Computed values

crystal & symmetry & method & result \\
\hline
Sr₂LaIn₂Sb₄ & C2/m & r2SCAN+rVV10 & elastic stiffness constant C11 57.5 GPa; elastic stiffness constant C12 17.1 GPa; elastic stiffness constant C13 19.5 GPa; elastic stiffness constant C22 53.2 GPa; elastic stiffness constant C23 36.6 GPa; elastic stiffness constant C33 54.0 GPa \\
Na₆HgF₁₂ & R-3 & HSE06 & calculated E_gap 0.00 eV \\
BiZnO₂I & P2₁/m & r2SCAN+rVV10 & hull distance 79 meV/atom; cohesive energy 3.52 eV per atom; ρ 6.84 g/cm^3; heat of formation with spin-orbit effects included -1.157 eV per atom \\
Sc₄RhIr & C2/c & r2SCAN & net magnetic moment μ 0.11 μB per atom \\
TbRhGe2 & Immm & r2SCAN & imaginary dielectric function ε_2 (interband only) at 3 eV 12; imaginary dielectric function ε_2 (interband only) at 5 eV 10 \\
EuCo₂P₂ & I4/mmm & r2SCAN & absolute value of eQV_zz/h at the cobalt nucleus 13.4 MHz; max. NQR freq. (Co) 2.87 MHz; electric field gradient V_zz at P 2.35 ×10²¹ V/m²; (V_xx − V_yy)/V_zz at the P site 0.00 \\
C₂₄H₂₂CoN₈O₄S₂ & P-1 & r2SCAN+rVV10 shifted to the HSE06 gap & absorption threshold for vertical transitions at α = 1 μm⁻¹ 3.11 eV; calculated onset energy in excess of the band gap E_g 0.08 eV; absorption threshold for vertical transitions at α = 10 μm⁻¹ 5.04 eV; direct-transition absorption coefficient α(589 nm) 0.00 per μm; photovoltaic efficiency limit of a 0.5 μm film from direct optical transitions 2.5 % \\
La2Cu2O2TeSe & P4mm & r2SCAN & ΔE(VB1–VB2) 0.00 eV \\